Computed values

Compound; System; Method; Remark; Result
0.50 ML O/W(110) in the (2×1) phase (3-fold hollow sites); "reaction Ru(tmm)(CO)3 → Ru(tmm)(CO)2* + CO* (Ru(tmm)(CO)3 = tricarbonyl(trimethylenemethane)ruthenium) at a full inhibitor layer of aniline (bound by aniline → C6H6N* + ½ H2; 3.5 per nm²), 1.70 nm² cell"; r2SCAN+rVV10; "not checked against measurements; from a constrained structure, not a true saddle"; "transition-state level, with the zero of energy at the separated reactants 3.64 eV; activation energy Ea referenced to the adsorbed state 4.10 eV; transition-state destabilization by the inhibitor (positive if raised), inhibited minus uninhibited surface at their respective best sites 4.55 eV"
a-HfO2 with an OH site density of 6.7 sites/nm²; "reaction O-H* + Hf(NMe2)4 → O-Hf(NMe2)3* + HNMe2 (Hf(NMe2)4 = tetrakis(dimethylamido)hafnium) at a full inhibitor layer of butanoic acid (bound by nPrCOOH + OH* → C4H7O2* + H2O; 5.0 per nm²), 1.19 nm² cell, gas at 10 Pa"; transition-state theory on r2SCAN+rVV10; "not checked against measurements; from a constrained structure, not a true saddle; one patch of a glass that a learned potential made; the final products' energy is unknown; with estimated vibrations"; "log10 of the net rate per site in s⁻¹ at 150 °C, for this reaction in the absence of competing ones -64.3; log10 of the net rate per site in s⁻¹ at 250 °C, for this reaction in the absence of competing ones -53.1; log10 of the net rate per site in s⁻¹ at 350 °C, for this reaction in the absence of competing ones -45.4"
methylated amorphous SiO2 with 2.8 Si-CH3/nm² and 1.4 OH/nm² (model of SiOCH); reaction O-H* + Ni(dmap)2 → O-Ni(dmap)* + Hdmap (Ni(dmap)2 = bis(1-dimethylamino-2-propoxo)nickel), 1.45 nm² cell; r2SCAN+rVV10; "this method missed its lab check on barriers; a lower path may exist; a spin crossing wasn't calculated; one patch of a glass that a learned potential made; the slab may have a lower form"; "activation energy Ea referenced to the adsorbed state 0.42 eV; transition-state level, with the zero of energy at the separated reactants -0.89 eV"
clean (0001) facet of Ru; "TiBr4 adsorbed on a full inhibitor layer of butanethiol (bound by BuSH → C4H9S* + ½ H2; 5.7 per nm²), 1.57 nm² cell"; r2SCAN+rVV10; not checked against measurements; ΔE_ads for the molecularly adsorbed state (negative = stable) -0.77 eV
bare TiN(100) slab; "reaction C12H28NSi* + H2 → SiMe2(nOct)(NMe2) + H* at a full inhibitor layer of (dimethylamino)dimethyl(octyl)silane (bound by SiMe2(nOct)(NMe2) → SiC12H28N* + ½ H2; 1.1 per nm²), 1.78 nm² cell"; rev-vdW-DF2//r2SCAN+rVV10; "r2SCAN+rVV10 missed its lab check on layers' densities and losses; the reference surface relaxed to a lower form"; "E(adsorbed products) − E(separated reactants) -0.44 eV; ΔE_rxn (separated reactants → separated products) 1.45 eV; desorption energy of the gaseous by-product 1.89 eV"
clean (111) facet of Cu; bis(acetylacetonato)dicarbonylruthenium adsorbed, 1.48 nm² cell; r2SCAN+rVV10; the adsorbed molecule has a nearly broken bond; "μ_cell(after adsorption) − μ_cell(before adsorption), positive for the positive end outward 0.97 e Å; ΔΦ -1.19 eV; vibrational zero-point term in the adsorption energy -0.09 eV; entropy of adsorption in the harmonic approximation at 250 °C and 1 bar -203 J/(mol K)"
clean (110) facet of Mo; "tris(tert-butoxy)(hydroxy)silane adsorbed on a full inhibitor layer of aniline (bound by aniline → C6H6N* + ½ H2; 2.6 per nm²), 1.54 nm² cell"; transition-state theory on rev-vdW-DF2//r2SCAN+rVV10; "not checked against measurements; with estimated vibrations"; "Arrhenius activation energy Ea,des for desorption of the intact molecule, T = 250 °C 0.73 eV; lg(k_des/s⁻¹), molecular desorption, T = 150 °C 11.0; lg(k_des/s⁻¹), molecular desorption, T = 250 °C 12.7"
Si0.5Ge0.5(100), with OH on each dimer's Si and H on its Ge, on alternate sides of the row; "reaction O-H* + Ru(tmm)(CO)3 → O-Ru(CO)3(tmm·H)* (Ru(tmm)(CO)3 = tricarbonyl(trimethylenemethane)ruthenium) at a full inhibitor layer of (dimethylamino)trimethylsilane (bound by SiMe3(NMe2) + H* → SiC3H9* + C2H7N; 3.3 per nm²), less one molecule per cell,, 1.22 nm² cell"; optB88-vdW//r2SCAN+rVV10; "not checked against measurements; one random arrangement of the alloy"; "transition-state level, with the zero of energy at the separated reactants 0.65 eV; activation energy Ea referenced to the adsorbed state 1.39 eV; transition-state destabilization by the inhibitor (positive if raised), inhibited minus uninhibited surface at their respective best sites 0.42 eV; E(adsorbed products) − E(separated reactants) -0.28 eV"